Relaxed structures from a DFT study of the step SiH2Cl* → SiH2* + Cl* (earlier: SiH2Cl2 dissociates at its bond to Cl) on bare Ir(111)

They can include metastable forms, forms that only their symmetry keeps from distorting, and reference structures, such as a clean host or a free molecule. Many lattices were held, and may come from another functional. Learned potentials proposed many of the starting structures, and made any amorphous part.

A slab (2 Cl, 2 H, 64 Ir and 1 Si atoms), relaxed in r2SCAN+rVV10 with the first 32 atoms held:
69
Lattice="10.8437 0 0 -5.4218 9.3909 0 0 0 20" pbc="T T F"
Ir 0 1.565 4.75
Ir 2.711 1.565 4.75
Ir 5.422 1.565 4.75
Ir 8.133 1.565 4.75
Ir -1.355 3.913 4.75
Ir 1.355 3.913 4.75
Ir 4.066 3.913 4.75
Ir 6.777 3.913 4.75
Ir -2.711 6.261 4.75
Ir 0 6.261 4.75
Ir 2.711 6.261 4.75
Ir 5.422 6.261 4.75
Ir -4.066 8.608 4.75
Ir -1.355 8.608 4.75
Ir 1.355 8.608 4.75
Ir 4.066 8.608 4.75
Ir 1.355 0.783 6.963
Ir 4.066 0.783 6.963
Ir 6.777 0.783 6.963
Ir 9.488 0.783 6.963
Ir 0 3.13 6.963
Ir 2.711 3.13 6.963
Ir 5.422 3.13 6.963
Ir 8.133 3.13 6.963
Ir -1.356 5.478 6.963
Ir 1.355 5.478 6.963
Ir 4.066 5.478 6.963
Ir 6.777 5.478 6.963
Ir -2.711 7.826 6.963
Ir 0 7.826 6.963
Ir 2.711 7.826 6.963
Ir 5.422 7.826 6.963
Ir -1.344 2.341 9.149
Ir -2.702 4.698 9.145
Ir 1.358 7.042 9.148
Ir -5.403 9.386 9.148
Ir 4.069 2.331 9.172
Ir 6.771 2.335 9.166
Ir 1.359 2.364 9.172
Ir 0.009 4.696 9.16
Ir 2.718 4.69 9.151
Ir 5.425 4.685 9.152
Ir -4.049 7.049 9.152
Ir -1.331 7.039 9.184
Ir 4.055 7.027 9.178
Ir -2.695 9.388 9.174
Ir -0.01 9.383 9.185
Ir 2.707 9.384 9.154
Ir -0.008 1.557 11.33
Ir 8.154 1.56 11.335
Ir -1.382 3.889 11.33
Ir 1.362 3.869 11.349
Ir 4.108 3.918 11.328
Ir 6.791 3.918 11.334
Ir -2.727 6.241 11.331
Ir -0.019 6.247 11.346
Ir 5.445 6.257 11.338
Ir -4.093 8.588 11.349
Ir 1.4 8.624 11.331
Ir 4.083 8.612 11.333
Ir 2.691 1.585 11.409
Ir 5.469 1.58 11.386
Ir 2.769 6.279 11.361
Ir -1.328 8.558 11.572
H -1.061 8.007 13.048
Si 3.452 0.586 13.319
Cl 1.384 5.461 13.279
Cl 5.203 1.525 14.102
H 2.745 0.159 14.545

A slab (2 Cl, 2 H, 64 Ir and 1 Si atoms), relaxed in rev-vdW-DF2 with the first 32 atoms held:
69
Lattice="10.8437 0 0 -5.4218 9.3909 0 0 0 20" pbc="T T F"
Ir 0 1.565 4.75
Ir 2.711 1.565 4.75
Ir 5.422 1.565 4.75
Ir 8.133 1.565 4.75
Ir -1.355 3.913 4.75
Ir 1.355 3.913 4.75
Ir 4.066 3.913 4.75
Ir 6.777 3.913 4.75
Ir -2.711 6.261 4.75
Ir 0 6.261 4.75
Ir 2.711 6.261 4.75
Ir 5.422 6.261 4.75
Ir -4.066 8.608 4.75
Ir -1.355 8.608 4.75
Ir 1.355 8.608 4.75
Ir 4.066 8.608 4.75
Ir 1.355 0.783 6.963
Ir 4.066 0.783 6.963
Ir 6.777 0.783 6.963
Ir 9.488 0.783 6.963
Ir 0 3.13 6.963
Ir 2.711 3.13 6.963
Ir 5.422 3.13 6.963
Ir 8.133 3.13 6.963
Ir -1.356 5.478 6.963
Ir 1.355 5.478 6.963
Ir 4.066 5.478 6.963
Ir 6.777 5.478 6.963
Ir -2.711 7.826 6.963
Ir 0 7.826 6.963
Ir 2.711 7.826 6.963
Ir 5.422 7.826 6.963
Ir -1.346 2.341 9.165
Ir 4.068 2.333 9.185
Ir 6.771 2.337 9.18
Ir 1.36 2.362 9.188
Ir -2.703 4.697 9.162
Ir 0.008 4.697 9.175
Ir 2.717 4.691 9.167
Ir 5.425 4.687 9.166
Ir -4.052 7.048 9.167
Ir -1.334 7.04 9.198
Ir 1.358 7.042 9.164
Ir 4.056 7.029 9.193
Ir -5.405 9.386 9.163
Ir -2.695 9.387 9.191
Ir -0.012 9.383 9.2
Ir 2.708 9.385 9.169
Ir -0.009 1.557 11.361
Ir 2.694 1.585 11.434
Ir 5.464 1.58 11.409
Ir 8.151 1.561 11.366
Ir -1.38 3.89 11.359
Ir 1.36 3.871 11.375
Ir 4.105 3.917 11.356
Ir 6.789 3.918 11.365
Ir -2.729 6.243 11.36
Ir -0.019 6.25 11.372
Ir 2.766 6.279 11.387
Ir 5.443 6.258 11.368
Ir -4.092 8.59 11.378
Ir 1.396 8.624 11.36
Ir 4.081 8.614 11.363
Ir -1.331 8.565 11.597
H -1.036 7.935 13.052
Cl 1.389 5.456 13.325
Si 3.433 0.58 13.368
Cl 5.189 1.52 14.17
H 2.709 0.139 14.594

A slab (2 Cl, 2 H, 64 Ir and 1 Si atoms), relaxed in PBEsol with the first 32 atoms held:
69
Lattice="10.8437 0 0 -5.4218 9.3909 0 0 0 20" pbc="T T F"
Ir 0 1.565 4.75
Ir 2.711 1.565 4.75
Ir 5.422 1.565 4.75
Ir 8.133 1.565 4.75
Ir -1.355 3.913 4.75
Ir 1.355 3.913 4.75
Ir 4.066 3.913 4.75
Ir 6.777 3.913 4.75
Ir -2.711 6.261 4.75
Ir 0 6.261 4.75
Ir 2.711 6.261 4.75
Ir 5.422 6.261 4.75
Ir -4.066 8.608 4.75
Ir -1.355 8.608 4.75
Ir 1.355 8.608 4.75
Ir 4.066 8.608 4.75
Ir 1.355 0.783 6.963
Ir 4.066 0.783 6.963
Ir 6.777 0.783 6.963
Ir 9.488 0.783 6.963
Ir 0 3.13 6.963
Ir 2.711 3.13 6.963
Ir 5.422 3.13 6.963
Ir 8.133 3.13 6.963
Ir -1.356 5.478 6.963
Ir 1.355 5.478 6.963
Ir 4.066 5.478 6.963
Ir 6.777 5.478 6.963
Ir -2.711 7.826 6.963
Ir 0 7.826 6.963
Ir 2.711 7.826 6.963
Ir 5.422 7.826 6.963
Ir -1.346 2.341 9.135
Ir -2.704 4.698 9.132
Ir 0.009 4.697 9.146
Ir 2.717 4.691 9.14
Ir 5.424 4.687 9.137
Ir -4.051 7.049 9.139
Ir 1.358 7.042 9.137
Ir -5.405 9.386 9.135
Ir 2.707 9.385 9.139
Ir 4.07 2.332 9.162
Ir 6.768 2.335 9.156
Ir 1.357 2.365 9.154
Ir -1.333 7.037 9.165
Ir 4.055 7.029 9.161
Ir -2.696 9.388 9.159
Ir -0.011 9.385 9.175
Ir -0.01 1.559 11.304
Ir 8.156 1.56 11.309
Ir -1.383 3.889 11.305
Ir 1.358 3.869 11.324
Ir 4.107 3.921 11.304
Ir 6.79 3.922 11.305
Ir -2.729 6.24 11.305
Ir -0.021 6.246 11.326
Ir 2.77 6.28 11.336
Ir 5.444 6.26 11.311
Ir -4.094 8.591 11.327
Ir 1.405 8.623 11.306
Ir 4.084 8.613 11.306
Ir 2.686 1.589 11.371
Ir 5.468 1.582 11.38
Ir -1.33 8.558 11.502
H -1.054 7.959 12.97
Cl 1.384 5.461 13.204
Si 3.45 0.559 13.264
Cl 5.258 1.517 13.958
H 2.809 0.144 14.548

A slab (2 Cl, 2 H, 64 Ir and 1 Si atoms), relaxed in r2SCAN+rVV10 with the first 32 atoms held:
69
Lattice="10.8437 0 0 -5.4218 9.3909 0 0 0 20" pbc="T T F"
Ir 0 1.565 4.75
Ir 2.711 1.565 4.75
Ir 5.422 1.565 4.75
Ir 8.133 1.565 4.75
Ir -1.355 3.913 4.75
Ir 1.355 3.913 4.75
Ir 4.066 3.913 4.75
Ir 6.777 3.913 4.75
Ir -2.711 6.261 4.75
Ir 0 6.261 4.75
Ir 2.711 6.261 4.75
Ir 5.422 6.261 4.75
Ir -4.066 8.608 4.75
Ir -1.355 8.608 4.75
Ir 1.355 8.608 4.75
Ir 4.066 8.608 4.75
Ir 1.355 0.783 6.963
Ir 4.066 0.783 6.963
Ir 6.777 0.783 6.963
Ir 9.488 0.783 6.963
Ir 0 3.13 6.963
Ir 2.711 3.13 6.963
Ir 5.422 3.13 6.963
Ir 8.133 3.13 6.963
Ir -1.356 5.478 6.963
Ir 1.355 5.478 6.963
Ir 4.066 5.478 6.963
Ir 6.777 5.478 6.963
Ir -2.711 7.826 6.963
Ir 0 7.826 6.963
Ir 2.711 7.826 6.963
Ir 5.422 7.826 6.963
Ir -4.046 7.046 9.145
Ir 1.357 7.042 9.143
Ir -5.404 9.388 9.144
Ir 5.41 0.01 9.196
Ir -1.341 2.338 9.151
Ir 4.069 2.33 9.155
Ir 6.776 2.34 9.15
Ir 1.362 2.355 9.181
Ir 0.008 4.697 9.155
Ir 2.737 4.678 9.179
Ir 5.428 4.693 9.153
Ir 8.119 4.688 9.181
Ir -1.332 7.047 9.193
Ir 4.056 7.029 9.173
Ir -2.707 9.386 9.172
Ir 2.71 9.383 9.156
Ir 5.454 1.54 11.344
Ir 8.168 1.545 11.332
Ir -0.025 1.568 11.338
Ir -1.368 3.893 11.332
Ir 4.069 3.917 11.348
Ir -2.72 6.239 11.332
Ir -0.019 6.249 11.346
Ir 5.434 6.288 11.331
Ir 1.392 8.625 11.335
Ir 4.07 8.608 11.332
Ir 2.706 1.607 11.393
Ir 1.346 3.875 11.354
Ir 6.823 3.932 11.365
Ir 2.759 6.287 11.358
Ir -4.131 8.568 11.415
Ir -1.292 8.565 11.565
Si 2.584 0.069 13.101
H -0.898 8.341 13.099
Cl 5.456 3.183 13.297
Cl 1.373 5.462 13.287
H 2.594 0.054 14.582

A slab (2 Cl, 2 H, 64 Ir and 1 Si atoms), relaxed in rev-vdW-DF2 with the first 32 atoms held:
69
Lattice="10.8437 0 0 -5.4218 9.3909 0 0 0 20" pbc="T T F"
Ir 0 1.565 4.75
Ir 2.711 1.565 4.75
Ir 5.422 1.565 4.75
Ir 8.133 1.565 4.75
Ir -1.355 3.913 4.75
Ir 1.355 3.913 4.75
Ir 4.066 3.913 4.75
Ir 6.777 3.913 4.75
Ir -2.711 6.261 4.75
Ir 0 6.261 4.75
Ir 2.711 6.261 4.75
Ir 5.422 6.261 4.75
Ir -4.066 8.608 4.75
Ir -1.355 8.608 4.75
Ir 1.355 8.608 4.75
Ir 4.066 8.608 4.75
Ir 1.355 0.783 6.963
Ir 4.066 0.783 6.963
Ir 6.777 0.783 6.963
Ir 9.488 0.783 6.963
Ir 0 3.13 6.963
Ir 2.711 3.13 6.963
Ir 5.422 3.13 6.963
Ir 8.133 3.13 6.963
Ir -1.356 5.478 6.963
Ir 1.355 5.478 6.963
Ir 4.066 5.478 6.963
Ir 6.777 5.478 6.963
Ir -2.711 7.826 6.963
Ir 0 7.826 6.963
Ir 2.711 7.826 6.963
Ir 5.422 7.826 6.963
Ir 5.409 0.009 9.21
Ir -1.342 2.339 9.165
Ir 4.069 2.332 9.17
Ir 6.776 2.341 9.167
Ir 1.362 2.355 9.196
Ir 0.007 4.697 9.17
Ir 2.734 4.681 9.194
Ir 5.428 4.693 9.168
Ir 8.12 4.689 9.195
Ir -4.048 7.047 9.161
Ir -1.335 7.048 9.208
Ir 1.357 7.041 9.159
Ir 4.056 7.031 9.187
Ir -5.406 9.388 9.161
Ir -2.707 9.386 9.188
Ir 2.711 9.384 9.17
Ir 5.451 1.54 11.37
Ir 8.164 1.548 11.361
Ir -0.025 1.567 11.368
Ir 2.708 1.608 11.417
Ir -1.367 3.894 11.361
Ir 1.344 3.876 11.38
Ir 4.066 3.92 11.373
Ir 6.821 3.931 11.391
Ir -2.72 6.241 11.363
Ir -0.019 6.25 11.372
Ir 2.756 6.287 11.385
Ir 5.433 6.285 11.358
Ir -4.13 8.569 11.439
Ir 1.391 8.623 11.363
Ir 4.069 8.61 11.363
Ir -1.295 8.567 11.59
Si 2.579 0.073 13.148
H -0.864 8.328 13.126
Cl 5.448 3.193 13.345
Cl 1.374 5.461 13.335
H 2.598 0.053 14.642

A slab (2 Cl, 2 H, 64 Ir and 1 Si atoms), relaxed in PBEsol with the first 32 atoms held:
69
Lattice="10.8437 0 0 -5.4218 9.3909 0 0 0 20" pbc="T T F"
Ir 0 1.565 4.75
Ir 2.711 1.565 4.75
Ir 5.422 1.565 4.75
Ir 8.133 1.565 4.75
Ir -1.355 3.913 4.75
Ir 1.355 3.913 4.75
Ir 4.066 3.913 4.75
Ir 6.777 3.913 4.75
Ir -2.711 6.261 4.75
Ir 0 6.261 4.75
Ir 2.711 6.261 4.75
Ir 5.422 6.261 4.75
Ir -4.066 8.608 4.75
Ir -1.355 8.608 4.75
Ir 1.355 8.608 4.75
Ir 4.066 8.608 4.75
Ir 1.355 0.783 6.963
Ir 4.066 0.783 6.963
Ir 6.777 0.783 6.963
Ir 9.488 0.783 6.963
Ir 0 3.13 6.963
Ir 2.711 3.13 6.963
Ir 5.422 3.13 6.963
Ir 8.133 3.13 6.963
Ir -1.356 5.478 6.963
Ir 1.355 5.478 6.963
Ir 4.066 5.478 6.963
Ir 6.777 5.478 6.963
Ir -2.711 7.826 6.963
Ir 0 7.826 6.963
Ir 2.711 7.826 6.963
Ir 5.422 7.826 6.963
Ir -1.342 2.339 9.136
Ir 4.069 2.332 9.144
Ir 6.775 2.341 9.14
Ir 0.008 4.698 9.142
Ir 5.427 4.692 9.141
Ir -4.047 7.046 9.134
Ir 1.357 7.04 9.133
Ir -5.407 9.39 9.133
Ir 2.71 9.384 9.14
Ir 5.41 0.011 9.18
Ir 1.36 2.356 9.165
Ir 2.734 4.681 9.166
Ir 8.119 4.69 9.163
Ir -1.334 7.047 9.179
Ir 4.055 7.03 9.156
Ir -2.709 9.387 9.157
Ir 5.455 1.539 11.325
Ir 8.17 1.544 11.307
Ir -0.026 1.568 11.313
Ir -1.369 3.892 11.306
Ir 1.344 3.874 11.33
Ir 4.068 3.919 11.325
Ir 6.825 3.932 11.339
Ir -2.721 6.238 11.309
Ir -0.02 6.248 11.326
Ir 2.759 6.288 11.334
Ir 5.433 6.287 11.305
Ir 1.394 8.625 11.31
Ir 4.069 8.608 11.307
Ir 2.704 1.61 11.362
Ir -4.136 8.566 11.379
Ir -1.292 8.565 11.498
H -0.892 8.342 13.042
Si 2.598 0.053 13.063
Cl 5.456 3.171 13.221
Cl 1.371 5.465 13.212
H 2.627 0.023 14.56
